Calculated properties

1. AlAgSiTe₄ [I-4, No. 82]: r2SCAN+rVV10 E_form -0.3 eV per atom
2. lutetium hafnate (Lu₂Hf₂O₇) [C2/m, No. 12]: r2SCAN0 (remark: without LO-TO splitting) maximum zone-center phonon frequency (no LO-TO splitting) 897 1/cm
3. SnMg₂GeN₄ [Pmn2₁, No. 31]: r2SCANh average volume per atom 13 Å³/atom
4. lanthanum platinum borocarbide (LaPt₂B₂C) [I4/mmm, No. 139]: DFT-r2SCAN bulk modulus 202 GPa
5. (211)-oriented VFe₂Si surface [Fm-3m, No. 225]: DFT-r2SCAN surface energy 2.7 J m⁻²
6. SrGa12O19 [P63/mmc]: r2SCAN+rVV10 magnetic moment 0.0 μB per atom
7. gamma′-GaNi₃: DFT-r2SCAN E_form -0.3 eV per atom
8. GaGeTe₃ [P-31m, No. 162]: r2SCAN+rVV10 bulk modulus 29 GPa